## NbWTi2O8 (Cm, #8)
PET-MAD-S 1.6 (machine-learned potential) results
Hill-averaged shear modulus GH: 62.08 GPa
E_VRH: 166.2 GPa
Hill-averaged Poisson ratio: 0.338
polycrystalline longitudinal elastic wave velocity vl: 6.759 km/s
polycrystalline transverse sound velocity: 3.341 km/s
elastic-constant Debye temperature TD: 481.7 K

## GaAl6BP8 (P-42m)
PET-OMAD-S (machine-learned potential) results
Hill-averaged shear modulus GH: 49.44 GPa
E_VRH: 125.0 GPa
elastic tensor component C11: 135.4 GPa
elastic tensor component C12: 67.19 GPa
elastic tensor component C13: 64.52 GPa
elastic tensor component C33: 134.2 GPa

## PtCuAl (F-43m)
PET-OMat-S (machine-learned potential) results
Hill-averaged shear modulus GH: 10.62 GPa
E_VRH: 31.01 GPa
elastic tensor component C11: 145.6 GPa
elastic tensor component C12: 123.6 GPa
elastic tensor component C44: 10.37 GPa

## TiGe (F-43m, #216), with the lattice vectors of SnGe
PET-OMat-S (machine-learned potential) results
Hill-averaged shear modulus GH: 0.32 GPa
E_VRH: 0.940 GPa
elastic tensor component C11: 25.26 GPa
elastic tensor component C12: 24.88 GPa
elastic tensor component C44: 0.44 GPa
Hill-averaged Poisson ratio: 0.494

## ordered Hg0.5Zn0.5Se (P3m1, #156)
PET-MAD-S 1.6 (machine-learned potential) results
Hill-averaged shear modulus GH: 19.04 GPa
E_VRH: 50.91 GPa
elastic tensor component C11: 74.16 GPa
elastic tensor component C12: 39.82 GPa
elastic tensor component C13: 34.87 GPa
elastic tensor component C33: 103.8 GPa

## ordered In0.25Al0.75As0.75Sb0.25 (Ima2, #46)
SevenNet-0 (machine-learned potential) results
Hill-averaged shear modulus GH: 22.86 GPa
E_VRH: 60.22 GPa
Hill-averaged Poisson ratio: 0.317
calculated Vickers hardness (empirical relation): 3.452 GPa
polycrystalline longitudinal elastic wave velocity vl: 4.483 km/s
polycrystalline transverse sound velocity: 2.319 km/s

## BaGaGeH (P3m1)
DFT (PBEsol) results
Hill-averaged shear modulus GH: 38.03 GPa
E_VRH: 90.51 GPa
elastic tensor component C11: 123.2 GPa
elastic tensor component C12: 25.00 GPa
elastic tensor component C13: 26.28 GPa
elastic tensor component C33: 60.00 GPa

## La2RuAlO6 (P4/mmm, #123)
PET-OMat-S (machine-learned potential) results
Hill-averaged shear modulus GH: 59.44 GPa
E_VRH: 161.1 GPa
elastic tensor component C11: 314.7 GPa
elastic tensor component C12: 157.5 GPa
elastic tensor component C13: 91.11 GPa
elastic tensor component C33: 361.1 GPa

## Nb2TiRuO8 (P2/m, #10)
SevenNet-l3i5 (machine-learned potential) results
Hill-averaged shear modulus GH: 64.24 GPa
E_VRH: 175.3 GPa

## copper (Fm-3m, #225)
MEAM (force field) results
Hill-averaged shear modulus GH: 51.51 GPa
E_VRH: 137.9 GPa
elastic tensor component C11: 176.4 GPa
elastic tensor component C12: 125.2 GPa
elastic tensor component C44: 82.07 GPa
Hill-averaged Poisson ratio: 0.339
expt.: shear modulus = 48 GPa (bulk), Young's modulus = 130 GPa (fcc, 298 K), C11 = 169 GPa (cubic, single crystal, 298 K, adiabatic), C12 = 122 GPa (cubic, single crystal, 298 K, adiabatic), C44 = 75 GPa (single crystal, 300 K), Poisson's ratio = 0.36 (commercially pure)

## Cu4SiP10 (R3m, #160)
MACE-MPA-0 (machine-learned potential) results
Hill-averaged shear modulus GH: 35.56 GPa
E_VRH: 92.30 GPa
elastic tensor component C11: 126.6 GPa
elastic tensor component C12: 46.17 GPa
elastic tensor component C13: 46.62 GPa
elastic tensor component C33: 156.6 GPa

## zirconium orthogermanate (I-4m2, #119)
DFT (PBE) results
Hill-averaged shear modulus GH: 54.24 GPa
E_VRH: 146.7 GPa
elastic tensor component C11: 280.9 GPa
elastic tensor component C12: 91.97 GPa
elastic tensor component C13: 126.1 GPa

## PtPdGeSi (Cc, #9)
PET-OMAD-S (machine-learned potential) results
Hill-averaged shear modulus GH: 53.67 GPa
E_VRH: 144.8 GPa
Γ-point frequency of the computational cell's topmost phonon branch: 389.5 cm-1
energy relative to the ordered Pm structure: -8.605 meV per atom

## cubic lead(II) zirconate
PET-OMat-S (machine-learned potential) results
Hill-averaged shear modulus GH: 77.78 GPa
E_VRH: 199.9 GPa
elastic tensor component C11: 292.9 GPa
elastic tensor component C12: 86.41 GPa
elastic tensor component C44: 64.28 GPa
expt.: C11 = 212.3 GPa (cubic perovskite, single crystal, paraelectric phase, about 151 K above the antiferroelectric transition, Brillouin light scattering), C44 = 71.3 GPa (cubic perovskite, single crystal, paraelectric phase, about 151 K above the antiferroelectric transition, Brillouin light scattering)

## ordered In0.5Ga0.5P (P-4m2, #115), with the lattice vectors of InGaAs2
PET-OMAD-S+D3(BJ) (machine-learned potential) results
Hill-averaged shear modulus GH: 33.63 GPa
E_VRH: 80.55 GPa
elastic tensor component C11: 95.68 GPa
elastic tensor component C12: 8.74 GPa
elastic tensor component C13: 27.80 GPa
elastic tensor component C33: 79.55 GPa

## h-scandium(III) nitride (P6_3/mmc, #194)
DFT (PBE) results
Hill-averaged shear modulus GH: 69.79 GPa
E_VRH: 182.9 GPa
polycrystalline transverse sound velocity: 4.401 km/s
elastic-constant Debye temperature TD: 614.1 K
expt.: ScN (Fm-3m): Debye temperature = 721 K